TASK predicts that an N vacancy with added F near the interface of SiO2 on the polar faces of GaN (1.3 Å into the GaN from interface 1, the Ga face, (0001), of GaN against SiO2) (remark: one site in one model; shallow levels aren't counted; its depth differs with its charge) has a preferred charge state in the p-type limit (Fermi level at the GaN VBM) of 2 e and a q (EF at GaN CBM) of 0.00 e.
r²SCAN gives interstitial H near the interface of pseudomorphic Al0.25Ga0.75N on GaN(0001) (2.5 Å into the GaN from interface 2, the N face, (000-1), of GaN against Al0.25Ga0.75N, bonded to 1 N at charge +1, bonded to 3 Ga at charge -1) (remark: one site in one model; shallow levels aren't counted) a preferred charge state in the p-type limit (Fermi level at the GaN VBM) of 1 e and a q (EF at GaN CBM) of -1 e.
HISS predicts that V_O near the Al₂O₃/GaN(0001) interface (2.7 Å into the amorphous Al2O3 from interface 1, the Ga face, (0001), of GaN against Al2O3, at a site bonded to 3 Al) (remark: one site in one model; shallow levels aren't counted; includes a wider rearrangement of the stack; a nearby site is lower; a lower state of another sort isn't counted; a lower structure may be missing) has a preferred charge state in the p-type limit (Fermi level at the GaN VBM) of 2 e and a q (EF at GaN CBM) of 0.00 e.
TASK gives an N vacancy near the interface of Si3N4 on the polar faces of GaN (1.4 Å into the amorphous Si3N4 from interface 2, the N face, (000-1), of GaN against Si3N4, at a site bonded to 3 Si) (remark: one site in one model; shallow levels aren't counted) a preferred charge state in the p-type limit (Fermi level at the GaN VBM) of 1 e and a q (EF at GaN CBM) of -1 e.
TASK predicts that an N dangling bond with three Ga back bonds close to the interface of Al₂SiO₅ on (0001) GaN (1.2 Å into the GaN from interface 2, the N face, (000-1), of GaN against Al2SiO5) (remark: one site in one model; shallow levels aren't counted) has a preferred charge state in the p-type limit (Fermi level at the GaN VBM) of 0.00 e and a q (EF at GaN CBM) of -1 e.
HSE predicts that an N vacancy in the interfacial region of pseudomorphic Al₀.₅Ga₀.₅N on GaN(0001) (1.0 Å into the Al0.5Ga0.5N from interface 1, the Ga face, (0001), of GaN against Al0.5Ga0.5N, at a site bonded to 1 Al + 3 Ga) (remark: one site in one model; shallow levels aren't counted) has a preferred charge state in the p-type limit (Fermi level at the GaN VBM) of 3 e and a q (EF at GaN CBM) of 0.00 e.